Q: What does rev-vdW-DF2 give for hexagonal ordered W0.75Mo0.25Se2 in P-6m2 (+3% strain along [11-20], no Poisson relaxation)?
A: The mean distance to the nearest neighbour is 2.542 Å, the shortest distance from W to its first shell of neighbours is 2.543 Å and the longest distance from W to its first shell of neighbours is 2.563 Å.

Q: What does PBE+D3(BJ) give for gamma-InSe in R3m (+1.6% uniaxial strain along [11-20], other dimensions held)?
A: The mean distance to the nearest neighbour is 2.665 Å, the shortest distance from In to its first shell of neighbours is 2.664 Å and the longest distance from In to its first shell of neighbours is 2.799 Å.

Q: What does r2SCAN meta-GGA give for orthorhombic ZrSi2O6 in C222 (at the lattice parameters of GeSi2O6)?
A: The mean distance to the nearest neighbour is 1.624 Å and the mean distance from the Zr site to its 4 nearest neighbours is 1.935 Å.

Q: What does DFT (PBE) give for FeCo2CSn in P4/mmm (+1.5% biaxial strain in the (001) plane, other dimensions held)?
A: The mean distance to the nearest neighbour is 2.109 Å, the shortest distance from Fe to its first shell of neighbours is 1.947 Å and the longest distance from Fe to its first shell of neighbours is 1.947 Å.